When LiCrF₄ in P3, #143 is calculated with r2SCAN meta-GGA, the density is 3.58 g/cm³, the energy above competing phases is 45 meV/atom and the cohesive energy is 4.53 eV/atom. We ran r2SCAN meta-GGA on hexagonal scandium trihydride in P6₃/mmc, #194 and found that its density is 2.70 g/cm³, its energy above competing phases is 7 meV/atom and its states at Fermi level is 0.05 per eV per atom. We ran GGA-PBE on ScHfPt in Fddd, #70 and found that its density is 11.37 g/cm³, its energy above competing phases is 74 meV/atom, its cohesive energy is 6.14 eV/atom and its states at Fermi level is 1.08 per eV per atom. We ran r2SCAN meta-GGA on Ba₂SrMoO₆ in C2/m, #12 and found that its density is 5.84 g/cm³, its energy above competing phases is -16 meV/atom and its cohesive energy is 5.72 eV/atom. When La₂SbI₂ in R-3m, #166 is calculated with r2SCAN+rVV10, the density is 5.55 g/cm³, the energy above competing phases is -33 meV/atom, the cohesive energy is 4.48 eV/atom and the states at Fermi level is 0.36 per eV per atom. When NaBF4 (ferruccite, Cmcm) is measured, the density is 2.5 g/cm³ (given as specific gravity). When sodium tetrafluoroborate in P6₂22, #180 is calculated with r2SCAN meta-GGA, the density is 2.23 g/cm³, the energy above competing phases is 10 meV/atom and the cohesive energy is 4.97 eV/atom. When BeSbF₅ in P-1, #2 is calculated with r2SCAN+rVV10, the density is 4.06 g/cm³, the energy above competing phases is 36 meV/atom and the cohesive energy is 4.50 eV/atom. When NaAu₃Tl₂As₂ in R3m, #160 (non-spin-polarized) is calculated with r2SCAN+rVV10, the density is 10.15 g/cm³ and the cohesive energy is 3.09 eV/atom. We ran r2SCAN meta-GGA on ScVNi₂Sb₂ in I-42d, #122 and found that its density is 7.06 g/cm³, its cohesive energy is 4.43 eV/atom and its states at Fermi level is 0.462 per eV per atom. Experimentally, Y3Au3Sb4 (I-43d) has a density of 9.35 g/cm³ (directly measured density). When Y₃Au₃Sb₄ in I-43d, #220 is calculated with r2SCAN+rVV10, the density is 9.31 g/cm³, the energy above competing phases is -52 meV/atom and the cohesive energy is 4.50 eV/atom. When MoOsIr in Ama2, #40 is calculated with r2SCAN meta-GGA, the density is 18.23 g/cm³, the energy above competing phases is 72 meV/atom, the cohesive energy is 7.11 eV/atom and the states at Fermi level is 0.73 per eV per atom. When CsZn₄P₃ in R-3m, #166 is calculated with r2SCAN+rVV10, the density is 4.80 g/cm³, the energy above competing phases is 31 meV/atom and the cohesive energy is 2.65 eV/atom. In experiments on Au4Al (cubic), the density is 16.38 g/cm³ (X-ray density from lattice constant). We ran r2SCAN meta-GGA on Au₄Al in P4/mnc, #128 and found that its density is 14.53 g/cm³, its energy above competing phases is 107 meV/atom, its cohesive energy is 3.56 eV/atom and its states at Fermi level is 0.34 per eV per atom. We ran GGA-PBE on CdFe₂SiO₆ in P-1, #2 and found that its density is 4.50 g/cm³, its energy above competing phases is 40 meV/atom and its cohesive energy is 5.04 eV/atom. We ran r2SCAN+rVV10 on RbAg₃S₂ in C2/m, #12 and found that its density is 5.81 g/cm³, its energy above competing phases is 1 meV/atom and its cohesive energy is 3.24 eV/atom. When NbNi₈ in I4/mmm, #139 is calculated with r2SCAN meta-GGA, the density is 9.29 g/cm³, the energy above competing phases is 29 meV/atom, the cohesive energy is 4.95 eV/atom and the states at Fermi level is 1.09 per eV per atom. When MgScV₂O₆ in P1, #1 is calculated with r2SCAN+U, the density is 4.29 g/cm³ and the energy above competing phases is 43 meV/atom. When BaPb₂CoO₅ in I4/mcm, #140 is calculated with r2SCAN meta-GGA, the density is 8.11 g/cm³, the energy above competing phases is 121 meV/atom and the cohesive energy is 4.53 eV/atom. We ran r2SCAN meta-GGA on LaCdSi in P-6m2, #187 and found that its density is 6.14 g/cm³, its energy above competing phases is 65 meV/atom, its cohesive energy is 3.79 eV/atom and its states at Fermi level is 0.55 per eV per atom. Experimentally, Mn3O4 (hausmannite, I41/amd) has a density of 4.8 g/cm³ (artificial oxide, specific gravity). We ran r2SCAN+U on Mn3O4 in Pbcm and found that its density is 5.32 g/cm³ and its energy above competing phases is 42 meV/atom. Experimentally, SrLaGaO4 (K2NiF4 type, I4/mmm) has a density of 6.388 g/cm³. We ran r2SCAN meta-GGA on strontium lanthanum gallate in I4mm, #107 and found that its density is 6.42 g/cm³, its energy above competing phases is -5 meV/atom and its cohesive energy is 5.84 eV/atom. We ran r2SCAN meta-GGA on Mg₃Pt₅O₁₂ in Pmmm, #47 (non-spin-polarized) and found that its density is 9.24 g/cm³ and its cohesive energy is 4.68 eV/atom. We ran r2SCAN+U on LiCo₂AlO₄ in P-42m, #111 and found that its density is 4.10 g/cm³. We ran rev-vdW-DF2 on BrCl₃O in P2₁, #4 and found that its density is 2.60 g/cm³ and its energy above competing phases is 161 meV/atom.